Calculated properties

a single Ti adatom on bare MgO(100)
functional: HSE06+D3(BJ)//r²SCAN+rVV10
remark: the same calculation in r2SCAN+rVV10 missed its lab check on metal adatoms
atomic adsorption energy with respect to the isolated atom (negative means binding): -1.774 eV

gas-phase ligand exchange between GeH2(CH3)2 and Al(CH3)3 to form GeH(CH3)3 and AlH(CH3)2
functional: PBE0-D3(BJ)//ωB97X-D3(BJ)
remark: not checked against measurements
enthalpy change of the reaction at 298 K: 12.8 kJ mol⁻¹

gaseous HfCpBr2, name: dibromo(cyclopentadienyl)hafnium
functional: CCSD(T)//ωB97X-D3(BJ)
remark: not checked against measurements; a ground state's spin is unsure
electron affinity (adiabatic): 0.94 eV
VDE of the anion: 1.09 eV

aqueous reaction HF + H5FO9Si6 (SMILES F[Si]12O[SiH]3O[SiH]4O[SiH](O3)O[SiH](O[SiH](O4)O1)O2) → H6F2O9Si6 (SMILES O[SiH]1O[SiH]2O[SiH](O1)O[SiH]1O[SiH](O2)O[Si](F)(F)O1), undissociated molecules at 1 mol/L in pure water, no explicit solvent
functional: ωB97M-V/SMD//B3LYP-D4
remark: checked against only a few measurements; the continuum hydrates HF too weakly
free-energy change ΔG from reactants to products at 25 °C: -12.4 kJ mol⁻¹
electronic energy difference ΔEel (products minus reactants): -41.8 kJ mol⁻¹

short-circuited TiN(111)/Pca2_1-HfO2(001)/TiN(111) heterostructure with each electrode terminated by its Ti plane, 8 cation planes thick, rock-salt TiN strained to fit the film, abrupt single-domain model, polarization counted from cubic fluorite, with 1 O added for each outermost cation at its top interface, at the top electrode
functional: RPBE on r²SCAN+rVV10 geometries
remark: the same calculation in r2SCAN+rVV10 missed its lab check; includes any change in the interface's bonding
ΔφBn on switching P from pointing toward the electrode to pointing away from it: 0.63 eV

GaN, substitutional W impurity at the Ga site, charge +1, spin 1, about C3v symmetry, nucleus: Ga with 4 N at 1.94 to 1.98 Å, 3.28 Å from the atom with the most spin, mean of 3 alike
functional: PBEsol on HSE06 geometries
remark: the isotropic part lacks core polarization
A_iso(⁶⁹Ga): 55.6 MHz
axial hyperfine coupling constant b of ⁶⁹Ga (with A∥ = a + 2b): 2.56 MHz

Mn atom inserted into amorphous Al2O3, charge +1, Fermi level at mid-gap, mean over cells' lowest sites
functional: r²SCAN+rVV10 on r²SCAN geometries
remark: not checked against measurements; a learned potential made the glass; charge or spin leaves the guest in some cells
incorporation energy with respect to bulk Mn: 0.98 eV
solution energy referenced to the isolated Mn atom: -2.48 eV

hexagonal BN, Mg-O pair (Mg_B–O_N), at the measured lattice, charge 0, atom: B with 1 O at 1.41 Å and 2 N at 1.43 to 1.44 Å, 1.4 Å from the defect
functional: r²SCAN ΔSCF
remark: such values missed their lab check, which had only other elements
ΔBE(B 1s) vs. defect-free bulk: 1.06 eV
initial-state contribution to the B 1s core-level shift relative to the perfect crystal: 0.94 eV
final-state term of the B 1s CLS (referenced to the defect-free bulk): 0.12 eV

an O vacancy with added NH near the interface of amorphous Al2O3 on β-Ga2O3(-201), 1.1 Å into the β-Ga2O3 from interface 1
functional: HISS
remark: one site in one model; the passivant doesn't stay bonded at the defect; includes a wider rearrangement of the stack; not checked against measurements
NH binding energy (positive = bound) vs. the free radical, charge state +2 before and after: 3.76 eV
NH binding energy (positive = bound) vs. the free radical, charge state +1 before and after: 4.41 eV
binding energy (positive if bound) relative to a free NH radical (Fermi level at the VBM of β-Ga2O3): 3.76 eV

fluorinated β-Ga2O3 (010) surface with an F coverage of 11.6 nm⁻², reaction Ga* + F* + NH3(g) → Ga(NH2)* + HF(g) at a top Ga atom (originally bonded to 3 F and 2 O), 1.37 nm² cell
functional: ωB97M-V//r²SCAN+rVV10
remark: not checked against measurements; the surface is metastable, as it has a lower form
energy of reaction for ligand uptake: -0.49 eV

outward carbon transport at the (111)-oriented molybdenum surface, 1.9 C atoms/nm², from its most stable site up to 2.15 Å deep to that on the surface
functional: RPBE + harmonic transition-state theory on rescaled rev-vdW-DF2 geometries and vibrations
remark: the same calculation in rev-vdW-DF2 missed its lab check
log₁₀ rate constant (s⁻¹) at 200 °C: -2.5
log₁₀ rate constant (s⁻¹) at 300 °C: 0.2
log₁₀ rate constant (s⁻¹) at 400 °C: 2.1

hexagonal La2O3 in P-3m1, substitutional Sn impurity at the La site, charge -2, spin 1/2, about C1 symmetry, nucleus: O with 1 Sn at 2.31 Å and 3 La at 2.31 to 2.45 Å, 2.31 Å from the atom with the most spin, mean of 2 alike
functional: r²SCAN on HSE06 geometries
remark: this charge is never the stable one
electric quadrupole interaction constant eQV_zz/h of O-17: -1.79 MHz
∫(ρ↑ − ρ↓) dV over the atom's Voronoi cell: 0.079 electrons

gas-phase dissociation AlMe3(NMe3) → AlMe3 + NMe3
functional: CCSD(T)//ωB97X-D3(BJ)
remark: not checked against measurements
energy required to break the bond at T = 0 K: 1.24 eV

an N vacancy with added 2 H near the interface of Si3N4 on Si(001), 3.7 Å into the amorphous Si3N4 from interface 1
functional: r2SCAN
remark: one site in one model; the defect moves or rebonds away from this site; not checked against measurements
EB (positive = exothermic binding) from 2 atomic H, same charge -1 on both sides of the reaction: 5.21 eV
Eb relative to 2 isolated H atoms (Eb > 0 if bound), EF at the conduction band minimum of Si: 5.21 eV

a Ga vacancy near the interface of SiO2 on the polar faces of GaN, 6.0 Å into the GaN from interface 1, the Ga face, (0001), of GaN against SiO2, at a site bonded to 4 N, Fermi level at the VBM of GaN, against α-Ga
functional: HISS
remark: one site in one model; the defect moves or rebonds away from this site; a hybrid's energy for a metal is a doubtful reference; not checked against measurements
E_form(q = +2): 5.75 eV
E_form(q = +1): 7.17 eV

α-Al2O3 in R-3c, C on O's site next to Mg on Al's site, charge 0, spin 1/2, about C1 symmetry, nucleus: O with 3 Al at 1.82 to 2.06 Å and 1 Mg at 2.05 Å, 2.54 Å from the atom with the most spin
functional: r²SCAN on HSE06 geometries
electric quadrupole interaction constant eQV_zz/h of O-17: 2.26 MHz
∫(ρ↑ − ρ↓) dV over the atom's Voronoi cell: 0.059 electrons